| formula | space group | system | theory | remark | largest spin moment on one atom [μB] |
|---|---|---|---|---|---|
| Lu2CrAuC | P4/mmm | at 4 GPa | r2SCAN+rVV10 | doubtful: differences from other cells or methods may come from unequal k-meshes, smearings or other settings | 2.346 |